{"formula": "tetragonal CoNi2Si2", "sg": "I4/mmm", "case": "fixed WNi2Si2 cell", "xc": "HSE06", "largest spin moment on one atom [μB]": 1.872}
{"formula": "Sr4Ga6O12S", "sg": "I-43m", "xc": "mTASK", "onset of strong absorption (10 per μm) [eV]": 6.531, "reflectance at 589 nm [%]": 4.822, "refractive index at 589 nm": 1.563, "extinction coefficient at 589 nm": 0.000, "refractive index at 193 nm": 1.854, "extinction coefficient at 193 nm": 0.138}
{"formula": "triclinic MgIn2SnAs4", "sg": "P1", "xc": "SCAN", "remark": "doubtful: it includes the strain energy of another functional's geometry", "energy relative to the I-42m order [meV/atom]": 6.824}
{"formula": "rhombohedral Ga5N3As2", "sg": "R3m", "xc": "PET-OMAD-S (machine-learned potential)", "formation energy [eV/atom]": -0.18}
{"formula": "tetragonal Mo5CuAl4", "sg": "P4/mmm", "xc": "r²SCAN", "volume [Å³/atom]": 14.9}
{"formula": "COS", "sg": "R3m", "xc": "r²SCAN+rVV10", "hole mass (harmonic mean over directions) [m_e]": 3.402}
{"formula": "rhombohedral TiGaF6", "sg": "R-3", "xc": "r²SCAN", "remark": "without LO-TO splitting", "highest zone-center phonon frequency [cm-1]": 647}
{"formula": "triclinic C5H4N2O3Se2", "sg": "P-1", "case": "at 2 GPa", "xc": "r²SCAN+D4", "mean electron effective mass [m_e]": 1.75}